{"compound": "Ca3Ga2Sn2SiO12", "space_group": "I41/acd", "system": "at 300 K", "method": "r²SCAN", "phonon thermal conductivity in the a direction inside one 100 nm grain [W m⁻¹ K⁻¹]": 3.4, "b-axis lattice thermal conductivity of a single 100 nm grain [W m⁻¹ K⁻¹]": 3.4, "κL ∥ c (within one 100 nm grain) [W m⁻¹ K⁻¹]": 4.5}
{"compound": "calcium aluminum pentahydride (CaAlH5)", "space_group": "P2_1/c", "system": "evaluated at temperature T = 600 K", "method": "r²SCAN", "phonon thermal conductivity in the a direction inside one 100 nm grain [W m⁻¹ K⁻¹]": 2.5, "b-axis lattice thermal conductivity of a single 100 nm grain [W m⁻¹ K⁻¹]": 2.4, "κL ∥ c (within one 100 nm grain) [W m⁻¹ K⁻¹]": 2.8}
{"compound": "Fe5O8", "space_group": "C2/m", "system": "evaluated at temperature T = 300 K", "method": "r²SCAN+U", "phonon thermal conductivity in the a direction inside one 100 nm grain [W m⁻¹ K⁻¹]": 3.3, "b-axis lattice thermal conductivity of a single 100 nm grain [W m⁻¹ K⁻¹]": 5.0, "κL ∥ c (within one 100 nm grain) [W m⁻¹ K⁻¹]": 5.4}
{"compound": "MoCa2N3", "space_group": "P-1", "system": "evaluated at temperature T = 300 K", "method": "r²SCAN", "phonon thermal conductivity in the a direction inside one 100 nm grain [W m⁻¹ K⁻¹]": 2.3, "b-axis lattice thermal conductivity of a single 100 nm grain [W m⁻¹ K⁻¹]": 3.0, "κL ∥ c (within one 100 nm grain) [W m⁻¹ K⁻¹]": 2.8}
{"compound": "SrTiGe2O7", "space_group": "C2", "system": "at 600 K", "method": "r²SCAN", "phonon thermal conductivity in the a direction inside one 100 nm grain [W m⁻¹ K⁻¹]": 2.1, "b-axis lattice thermal conductivity of a single 100 nm grain [W m⁻¹ K⁻¹]": 1.5, "κL ∥ c (within one 100 nm grain) [W m⁻¹ K⁻¹]": 2.1}
{"compound": "orthorhombic NGO", "system": "evaluated at temperature T = 300 K", "method": "r²SCAN", "phonon thermal conductivity in the a direction inside one 100 nm grain [W m⁻¹ K⁻¹]": 3.7, "b-axis lattice thermal conductivity of a single 100 nm grain [W m⁻¹ K⁻¹]": 4.4, "κL ∥ c (within one 100 nm grain) [W m⁻¹ K⁻¹]": 4.3}
{"compound": "GaZn2AgSe4", "space_group": "I-42m", "system": "evaluated at temperature T = 300 K", "method": "r²SCAN", "phonon thermal conductivity in the a direction inside one 100 nm grain [W m⁻¹ K⁻¹]": 1.9, "b-axis lattice thermal conductivity of a single 100 nm grain [W m⁻¹ K⁻¹]": 1.9, "κL ∥ c (within one 100 nm grain) [W m⁻¹ K⁻¹]": 1.7}
{"compound": "chalcopyrite AlGaN2", "system": "evaluated at temperature T = 300 K", "method": "r²SCAN", "phonon thermal conductivity in the a direction inside one 100 nm grain [W m⁻¹ K⁻¹]": 27, "b-axis lattice thermal conductivity of a single 100 nm grain [W m⁻¹ K⁻¹]": 27, "κL ∥ c (within one 100 nm grain) [W m⁻¹ K⁻¹]": 28}
{"compound": "AgMgC2O6", "space_group": "P-1", "system": "evaluated at temperature T = 300 K", "method": "r²SCAN", "phonon thermal conductivity in the a direction inside one 100 nm grain [W m⁻¹ K⁻¹]": 6.4, "b-axis lattice thermal conductivity of a single 100 nm grain [W m⁻¹ K⁻¹]": 4.8, "κL ∥ c (within one 100 nm grain) [W m⁻¹ K⁻¹]": 4.5}
{"compound": "WNb2Ba4O12", "space_group": "R3m", "system": "evaluated at temperature T = 300 K", "method": "r²SCAN", "phonon thermal conductivity in the a direction inside one 100 nm grain [W m⁻¹ K⁻¹]": 2.1, "b-axis lattice thermal conductivity of a single 100 nm grain [W m⁻¹ K⁻¹]": 2.1, "κL ∥ c (within one 100 nm grain) [W m⁻¹ K⁻¹]": 1.3}
{"compound": "Zn2TeSe", "space_group": "R3m", "system": "at 300 K", "method": "r²SCAN+rVV10", "phonon thermal conductivity in the a direction inside one 100 nm grain [W m⁻¹ K⁻¹]": 6.3, "b-axis lattice thermal conductivity of a single 100 nm grain [W m⁻¹ K⁻¹]": 6.3, "κL ∥ c (within one 100 nm grain) [W m⁻¹ K⁻¹]": 5.3}
{"compound": "TiMn2Sr3O9", "space_group": "P-3m1", "system": "evaluated at temperature T = 600 K", "method": "r²SCAN+U", "phonon thermal conductivity in the a direction inside one 100 nm grain [W m⁻¹ K⁻¹]": 3.9, "b-axis lattice thermal conductivity of a single 100 nm grain [W m⁻¹ K⁻¹]": 3.9, "κL ∥ c (within one 100 nm grain) [W m⁻¹ K⁻¹]": 3.7}
{"compound": "BiGaNi2Ti2", "space_group": "I-42d", "system": "evaluated at temperature T = 600 K", "method": "r²SCAN", "phonon thermal conductivity in the a direction inside one 100 nm grain [W m⁻¹ K⁻¹]": 2.9, "b-axis lattice thermal conductivity of a single 100 nm grain [W m⁻¹ K⁻¹]": 2.9, "κL ∥ c (within one 100 nm grain) [W m⁻¹ K⁻¹]": 2.5}
{"compound": "Mo2VCrO6", "space_group": "R3", "system": "evaluated at temperature T = 300 K", "method": "r²SCAN+U", "phonon thermal conductivity in the a direction inside one 100 nm grain [W m⁻¹ K⁻¹]": 12, "b-axis lattice thermal conductivity of a single 100 nm grain [W m⁻¹ K⁻¹]": 12, "κL ∥ c (within one 100 nm grain) [W m⁻¹ K⁻¹]": 14}
{"compound": "Ga4ZnAs4S", "space_group": "R3m", "system": "evaluated at temperature T = 600 K", "method": "r²SCAN", "phonon thermal conductivity in the a direction inside one 100 nm grain [W m⁻¹ K⁻¹]": 5.6, "b-axis lattice thermal conductivity of a single 100 nm grain [W m⁻¹ K⁻¹]": 5.6, "κL ∥ c (within one 100 nm grain) [W m⁻¹ K⁻¹]": 3.8}
{"compound": "Ge2TeS", "space_group": "P2_1/m", "system": "evaluated at temperature T = 300 K", "method": "r²SCAN", "phonon thermal conductivity in the a direction inside one 100 nm grain [W m⁻¹ K⁻¹]": 1.2, "b-axis lattice thermal conductivity of a single 100 nm grain [W m⁻¹ K⁻¹]": 1.6, "κL ∥ c (within one 100 nm grain) [W m⁻¹ K⁻¹]": 0.44}
{"compound": "InBiTeO6", "space_group": "P-31c", "system": "evaluated at temperature T = 300 K", "method": "r²SCAN", "phonon thermal conductivity in the a direction inside one 100 nm grain [W m⁻¹ K⁻¹]": 3.2, "b-axis lattice thermal conductivity of a single 100 nm grain [W m⁻¹ K⁻¹]": 3.2, "κL ∥ c (within one 100 nm grain) [W m⁻¹ K⁻¹]": 2.9}
{"compound": "IrAlF6", "space_group": "R-3", "system": "evaluated at temperature T = 300 K", "method": "r²SCAN", "phonon thermal conductivity in the a direction inside one 100 nm grain [W m⁻¹ K⁻¹]": 10, "b-axis lattice thermal conductivity of a single 100 nm grain [W m⁻¹ K⁻¹]": 10, "κL ∥ c (within one 100 nm grain) [W m⁻¹ K⁻¹]": 13}
{"compound": "CaAl4O7", "space_group": "C2/c", "system": "at 300 K", "method": "r²SCAN", "phonon thermal conductivity in the a direction inside one 100 nm grain [W m⁻¹ K⁻¹]": 4.1, "b-axis lattice thermal conductivity of a single 100 nm grain [W m⁻¹ K⁻¹]": 3.8, "κL ∥ c (within one 100 nm grain) [W m⁻¹ K⁻¹]": 5.6}
{"compound": "GaRbPH", "space_group": "P3m1", "system": "evaluated at temperature T = 300 K", "method": "r²SCAN", "phonon thermal conductivity in the a direction inside one 100 nm grain [W m⁻¹ K⁻¹]": 2.6, "b-axis lattice thermal conductivity of a single 100 nm grain [W m⁻¹ K⁻¹]": 2.6, "κL ∥ c (within one 100 nm grain) [W m⁻¹ K⁻¹]": 1.6}
{"compound": "melilite-type MgBa2Ge2O7", "system": "evaluated at temperature T = 300 K", "method": "r²SCAN", "phonon thermal conductivity in the a direction inside one 100 nm grain [W m⁻¹ K⁻¹]": 1.9, "b-axis lattice thermal conductivity of a single 100 nm grain [W m⁻¹ K⁻¹]": 1.9, "κL ∥ c (within one 100 nm grain) [W m⁻¹ K⁻¹]": 1.6}
{"compound": "chalcopyrite NaPN2", "space_group": "I-42d", "system": "evaluated at temperature T = 600 K", "method": "r²SCAN", "phonon thermal conductivity in the a direction inside one 100 nm grain [W m⁻¹ K⁻¹]": 6.6, "b-axis lattice thermal conductivity of a single 100 nm grain [W m⁻¹ K⁻¹]": 6.6, "κL ∥ c (within one 100 nm grain) [W m⁻¹ K⁻¹]": 5.4}
{"compound": "Zn2SiO4-V", "space_group": "Imma", "system": "at 300 K", "method": "r²SCAN", "phonon thermal conductivity in the a direction inside one 100 nm grain [W m⁻¹ K⁻¹]": 4.2, "b-axis lattice thermal conductivity of a single 100 nm grain [W m⁻¹ K⁻¹]": 3.5, "κL ∥ c (within one 100 nm grain) [W m⁻¹ K⁻¹]": 2.6}
{"compound": "rubidium uranate (Rb2UO4)", "space_group": "I4/mmm", "system": "evaluated at temperature T = 300 K", "method": "r²SCAN", "phonon thermal conductivity in the a direction inside one 100 nm grain [W m⁻¹ K⁻¹]": 3.7, "b-axis lattice thermal conductivity of a single 100 nm grain [W m⁻¹ K⁻¹]": 3.7, "κL ∥ c (within one 100 nm grain) [W m⁻¹ K⁻¹]": 1.2}
{"compound": "Cd2Si2AsP3", "space_group": "C2", "system": "evaluated at temperature T = 300 K", "method": "r²SCAN", "phonon thermal conductivity in the a direction inside one 100 nm grain [W m⁻¹ K⁻¹]": 3.2, "b-axis lattice thermal conductivity of a single 100 nm grain [W m⁻¹ K⁻¹]": 3.2, "κL ∥ c (within one 100 nm grain) [W m⁻¹ K⁻¹]": 3.3}
{"compound": "Sr2CaB2O6", "space_group": "C2/m", "system": "evaluated at temperature T = 600 K", "method": "r²SCAN", "phonon thermal conductivity in the a direction inside one 100 nm grain [W m⁻¹ K⁻¹]": 1.8, "b-axis lattice thermal conductivity of a single 100 nm grain [W m⁻¹ K⁻¹]": 1.4, "κL ∥ c (within one 100 nm grain) [W m⁻¹ K⁻¹]": 1.4}
{"compound": "BaCuScTe2Se", "space_group": "Cmcm", "system": "at 600 K", "method": "r²SCAN+rVV10", "phonon thermal conductivity in the a direction inside one 100 nm grain [W m⁻¹ K⁻¹]": 1.3, "b-axis lattice thermal conductivity of a single 100 nm grain [W m⁻¹ K⁻¹]": 0.73, "κL ∥ c (within one 100 nm grain) [W m⁻¹ K⁻¹]": 1.1}
{"compound": "Gd2GeCl2", "space_group": "P-3m1", "system": "evaluated at temperature T = 300 K", "method": "r²SCAN+rVV10", "phonon thermal conductivity in the a direction inside one 100 nm grain [W m⁻¹ K⁻¹]": 5.5, "b-axis lattice thermal conductivity of a single 100 nm grain [W m⁻¹ K⁻¹]": 5.5, "κL ∥ c (within one 100 nm grain) [W m⁻¹ K⁻¹]": 0.58}
{"compound": "Ba3SrMg4F16", "space_group": "Cm", "system": "at 300 K", "method": "r²SCAN", "phonon thermal conductivity in the a direction inside one 100 nm grain [W m⁻¹ K⁻¹]": 0.97, "b-axis lattice thermal conductivity of a single 100 nm grain [W m⁻¹ K⁻¹]": 1.4, "κL ∥ c (within one 100 nm grain) [W m⁻¹ K⁻¹]": 1.2}
{"compound": "WPtCuO6", "space_group": "Pc", "system": "evaluated at temperature T = 600 K", "method": "r²SCAN", "phonon thermal conductivity in the a direction inside one 100 nm grain [W m⁻¹ K⁻¹]": 3.2, "b-axis lattice thermal conductivity of a single 100 nm grain [W m⁻¹ K⁻¹]": 3.0, "κL ∥ c (within one 100 nm grain) [W m⁻¹ K⁻¹]": 3.4}
{"compound": "MoCrGa2O6", "space_group": "C2/c", "system": "evaluated at temperature T = 600 K", "method": "r²SCAN+U", "phonon thermal conductivity in the a direction inside one 100 nm grain [W m⁻¹ K⁻¹]": 5.0, "b-axis lattice thermal conductivity of a single 100 nm grain [W m⁻¹ K⁻¹]": 6.2, "κL ∥ c (within one 100 nm grain) [W m⁻¹ K⁻¹]": 8.7}
{"compound": "hexagonal germanium monoselenide", "system": "evaluated at temperature T = 300 K", "method": "r²SCAN+rVV10", "phonon thermal conductivity in the a direction inside one 100 nm grain [W m⁻¹ K⁻¹]": 5.5, "b-axis lattice thermal conductivity of a single 100 nm grain [W m⁻¹ K⁻¹]": 5.5, "κL ∥ c (within one 100 nm grain) [W m⁻¹ K⁻¹]": 0.39}